Computed values

Task: estimate the r²SCAN with semicore states result for an O atom (bonded to 2 Ga and 1 Zn at 1.83 to 2.03 Å) in amorphous mixed oxide of indium, gallium and zinc in the atomic proportions 2:1:1 (pristine, quenched model 7) (remark: such values missed their lab check; a learned potential made the glass).
Answer: quadrupole coupling C_Q of ¹⁷O -4.20 MHz

Q: What does HSE06 on r²SCAN geometries give for an O atom (bonded to 1 In and 3 Zn; 3.51 Å from the defect) at interstitial H (charge +1; as a hydroxyl; nearest metals Zn at 2.4 Å, Zn at 2.4 Å, In at 2.5 Å, Zn at 2.8 Å and In at 2.9 Å) in amorphous mixed oxide of indium, gallium and zinc in the atomic proportions 5:1:6 (remark: such values missed their lab check; a learned potential made the glass)?
A: The quadrupole coupling C_Q of ¹⁷O is -3.08 MHz.

Task: estimate the LAK on r²SCAN geometries result for an O atom (bonded to 1 In and 2 Ga; 3.36 Å from the defect) at interstitial H (charge -1; as H on metal; nearest metals In at 1.7 Å, In at 2.0 Å, Ga at 3.2 Å, Ga at 3.5 Å and In at 3.5 Å) in In-Ga-O in the amorphous phase (In:Ga at. ratio 1:1) (remark: such values missed their lab check; a learned potential made the glass; usually not the lowest form at this charge; includes a lasting rearrangement of the glass).
Answer: quadrupole coupling C_Q of ¹⁷O 5.70 MHz

Task: estimate the HSE06 on r²SCAN geometries result for an O atom (bonded to 1 In, 1 Ga and 1 Zn; 3.51 Å from the defect) at interstitial H (charge -1; as a hydroxyl; nearest metals Ga at 2.6 Å, Ga at 2.6 Å, Zn at 3.1 Å, Zn at 3.1 Å and Zn at 3.2 Å) in amorphous InGaZnO4 (cooled at 3 K/ps) (remark: such values missed their lab check; a learned potential made the glass; metals trap two of the electrons, and in HSE06 such forms are almost never as stable as charge +1; includes a lasting rearrangement of the glass).
Answer: quadrupole coupling C_Q of ¹⁷O -2.33 MHz

Q: What does LAK on r²SCAN geometries give for an O atom (bonded to 2 Ga and 1 Zn; 3.98 Å from the defect) at an O vacancy holding one H (charge +1; as H on metal; the missing O was bonded to 3 Ga; nearest metals Ga at 1.8 Å, Ga at 2.0 Å, Ga at 2.1 Å, Ga at 2.8 Å and Ga at 3.4 Å) in amorphous mixed oxide of indium, gallium and zinc in the atomic proportions 1:4:1 (remark: such values missed their lab check; a learned potential made the glass)?
A: The quadrupole coupling C_Q of ¹⁷O is 5.89 MHz.

Q: What does HSE06 on r²SCAN geometries give for an O atom (bonded to 4 Zn; to 3 Zn without the defect; 3.11 Å from the defect) at an O vacancy holding two H (charge 0; as two H on metals; the missing O was bonded to 1 Ga and 3 Zn; nearest metals Zn at 2.0 Å, Zn at 2.1 Å, Ga at 2.6 Å, Zn at 2.8 Å and Zn at 3.3 Å) in amorphous mixed oxide of indium, gallium and zinc in the atomic proportions 1:3:6 (remark: such values missed their lab check; a learned potential made the glass)?
A: The quadrupole coupling C_Q of ¹⁷O is -3.03 MHz.

Task: estimate the LAK on r²SCAN geometries result for an O atom (bonded to 1 Ga and 2 Zn at 1.84 to 1.97 Å) in amorphous In-Ga-Zn oxide (In:Ga:Zn = 1:2:1) (defect-free, quenched sample 2) (remark: such values missed their lab check; a learned potential made the glass).
Answer: quadrupole coupling C_Q of ¹⁷O 4.88 MHz

Task: estimate the DFT-r2SCAN result for an O atom (bonded to 2 Ga and 2 Zn; 2.89 Å from the defect) at interstitial H (charge -1; as H on metal; nearest metals Zn at 1.7 Å, In at 1.9 Å, Zn at 3.2 Å, Ga at 3.3 Å and Ga at 3.3 Å) in amorphous mixed oxide of indium, gallium and zinc in the atomic proportions 1:1:2 (remark: such values missed their lab check; a learned potential made the glass; usually not the lowest form at this charge).
Answer: quadrupole coupling C_Q of ¹⁷O 3.37 MHz and field-gradient asymmetry η 0.74

Task: estimate the DFT-r2SCAN result for an O atom (bonded to 3 Ga; to 3 Ga and 1 Zn without the defect; 3.89 Å from the defect) at an O vacancy (charge +2; the missing O was bonded to 1 Ga and 3 Zn; nearest metals Ga at 2.1 Å, Zn at 2.2 Å, Zn at 2.2 Å, Zn at 2.2 Å and Ga at 3.0 Å) in Ga-Zn-O in the amorphous phase (Ga:Zn at. ratio 1:1) (remark: such values missed their lab check; a learned potential made the glass; includes a lasting rearrangement of the glass).
Answer: quadrupole coupling C_Q of ¹⁷O 4.30 MHz and field-gradient asymmetry η 0.23

Q: What does DFT-r2SCAN give for an O atom (bonded to 2 Ga and 1 Zn; 3.85 Å from the defect) at an O vacancy holding two H (charge 0; as two H on metals; the missing O was bonded to 3 Ga; nearest metals Ga at 1.9 Å, Ga at 2.0 Å, Ga at 2.4 Å, Ga at 3.3 Å and Ga at 3.4 Å) in Ga-Zn-O in the amorphous phase (Ga:Zn at. ratio 2:1) (remark: such values missed their lab check; a learned potential made the glass)?
A: The quadrupole coupling C_Q of ¹⁷O is 4.41 MHz and the field-gradient asymmetry η is 0.83.

Task: estimate the DFT-r2SCAN result for an O atom (bonded to 2 In and 2 Zn; 2.72 Å from the defect) at an O vacancy holding one H (charge +1; as H on metal; the missing O was bonded to 3 In; nearest metals In at 2.1 Å, In at 2.2 Å, In at 2.9 Å, In at 3.5 Å and Zn at 3.6 Å) in amorphous In-Zn oxide (In:Zn = 1:5) (remark: such values missed their lab check; a learned potential made the glass).
Answer: quadrupole coupling C_Q of ¹⁷O -3.67 MHz and field-gradient asymmetry η 0.45

Task: estimate the HSE06 on r²SCAN geometries result for an O atom (bonded to 3 In and 1 Zn; 2.97 Å from the defect) at an O vacancy (charge 0; the missing O was bonded to 4 In; nearest metals In at 2.0 Å, In at 2.1 Å, In at 2.3 Å, In at 2.4 Å and In at 3.5 Å) in amorphous In-Zn oxide (In:Zn = 5:1) (remark: such values missed their lab check; a learned potential made the glass; it may ionize in a larger cell).
Answer: quadrupole coupling C_Q of ¹⁷O -2.58 MHz

Q: What does r²SCAN with semicore states give for an O atom (bonded to 1 Ga and 3 Zn at 1.87 to 2.06 Å) (the lower in coupling of 2 such) in Ga-Zn-O in the amorphous phase (Ga:Zn at. ratio 1:5) (pristine, quenched model 1) (remark: such values missed their lab check; a learned potential made the glass)?
A: The quadrupole coupling C_Q of ¹⁷O is -2.02 MHz.

Task: estimate the HSE06 on r²SCAN geometries result for an O atom (bonded to 1 In and 3 Zn; 3.57 Å from the defect) at interstitial H (charge -1; as H on metal; nearest metals In at 1.9 Å, In at 1.9 Å, In at 3.1 Å, Zn at 3.1 Å and Zn at 3.2 Å) in In-Zn-O in the amorphous phase (In:Zn at. ratio 1:2) (remark: such values missed their lab check; a learned potential made the glass; usually not the lowest form at this charge).
Answer: quadrupole coupling C_Q of ¹⁷O -3.11 MHz

Q: What does LAK on r²SCAN geometries give for an O atom (bonded to 1 In and 3 Zn; 2.49 Å from the defect) at interstitial H (charge -1; as H on metal; nearest metals Zn at 1.6 Å, Zn at 1.8 Å, Zn at 1.8 Å, Zn at 2.5 Å and Zn at 3.3 Å) in In-Zn-O in the amorphous phase (In:Zn at. ratio 1:3) (remark: such values missed their lab check; a learned potential made the glass; usually not the lowest form at this charge)?
A: The quadrupole coupling C_Q of ¹⁷O is -3.15 MHz.

Q: What does HSE06 on r²SCAN geometries give for an O atom (bonded to 3 In; 3.32 Å from the defect) at an O vacancy (charge +2; the missing O was bonded to 4 In; nearest metals In at 2.2 Å, In at 2.3 Å, In at 2.3 Å, In at 2.7 Å and In at 3.6 Å) in amorphous-phase In2O3 (remark: such values missed their lab check; a learned potential made the glass; includes a lasting rearrangement of the glass)?
A: The quadrupole coupling C_Q of ¹⁷O is 5.29 MHz.

Q: What does DFT-r2SCAN give for an O atom (bonded to 4 In; 3.95 Å from the defect) at interstitial H (charge +1; as a hydroxyl; nearest metals In at 2.6 Å, In at 2.7 Å, In at 2.8 Å, Ga at 2.9 Å and In at 3.5 Å) in amorphous In-Ga oxide (In:Ga = 3:1) (remark: such values missed their lab check; a learned potential made the glass)?
A: The quadrupole coupling C_Q of ¹⁷O is -2.99 MHz and the field-gradient asymmetry η is 0.64.

Task: estimate the HSE06 on r²SCAN geometries result for an O atom (bonded to 1 In, 1 Ga and 1 Zn; 1.65 Å from the defect) at interstitial H (charge +1; as a hydroxyl; nearest metals Ga at 2.4 Å, In at 2.7 Å, In at 2.7 Å, Ga at 3.0 Å and Zn at 3.3 Å) in amorphous mixed oxide of indium, gallium and zinc in the atomic proportions 1:3:2 (remark: such values missed their lab check; a learned potential made the glass).
Answer: quadrupole coupling C_Q of ¹⁷O -3.27 MHz

Q: What does r²SCAN with semicore states give for an O atom (bonded to 2 In and 2 Zn at 2.02 to 2.12 Å) in amorphous mixed oxide of indium, gallium and zinc in the atomic proportions 4:2:3 (pristine, quenched model 1) (remark: such values missed their lab check; a learned potential made the glass)?
A: The quadrupole coupling C_Q of ¹⁷O is 2.30 MHz.

Q: What does r²SCAN with semicore states give for an O atom (bonded to 1 In, 1 Ga and 2 Zn at 1.87 to 2.23 Å) in amorphous In-Ga-Zn oxide (In:Ga:Zn = 1:1:4) (defect-free, quenched sample 3) (remark: such values missed their lab check; a learned potential made the glass)?
A: The quadrupole coupling C_Q of ¹⁷O is 2.66 MHz.

Task: estimate the LAK on r²SCAN geometries result for an O atom (bonded to 1 In and 2 Zn; to 2 In and 2 Zn without the defect; 3.34 Å from the defect) at an O vacancy (charge +2; the missing O was bonded to 3 In; nearest metals In at 2.2 Å, In at 2.4 Å, In at 2.6 Å, In at 3.2 Å and Zn at 3.3 Å) in In-Zn-O in the amorphous phase (In:Zn at. ratio 2:1) (remark: such values missed their lab check; a learned potential made the glass).
Answer: quadrupole coupling C_Q of ¹⁷O 4.04 MHz

Task: estimate the LAK on r²SCAN geometries result for an O atom (bonded to 3 Ga; 3.27 Å from the defect) at an O vacancy holding two H (charge 0; as two H on metals; the missing O was bonded to 4 Ga; nearest metals Ga at 1.8 Å, Ga at 2.1 Å, Ga at 2.2 Å, Ga at 2.3 Å and Ga at 3.2 Å) in amorphous-phase Ga2O3 (remark: such values missed their lab check; a learned potential made the glass).
Answer: quadrupole coupling C_Q of ¹⁷O 5.25 MHz

Task: estimate the DFT-r2SCAN result for an O atom (bonded to 2 In, 1 Ga and 1 Zn; 3.60 Å from the defect) at an O vacancy (charge 0; the missing O was bonded to 1 In, 1 Ga and 2 Zn; nearest metals Ga at 1.8 Å, Zn at 1.9 Å, Zn at 2.4 Å, In at 2.5 Å and In at 3.4 Å) in amorphous mixed oxide of indium, gallium and zinc in the atomic proportions 3:1:2 (remark: such values missed their lab check; a learned potential made the glass).
Answer: quadrupole coupling C_Q of ¹⁷O 1.05 MHz and field-gradient asymmetry η 0.58

Q: What does LAK on r²SCAN geometries give for an O atom (bonded to 2 Ga and 1 Zn at 1.82 to 1.95 Å) in amorphous mixed oxide of indium, gallium and zinc in the atomic proportions 2:2:1 (pristine, quenched model 5) (remark: such values missed their lab check; a learned potential made the glass)?
A: The quadrupole coupling C_Q of ¹⁷O is 5.24 MHz.